Simulation summary

Mg5MoRh6 (Immm) by DFT (r2SCAN) → density of states at the Fermi level 0.37 per eV per atom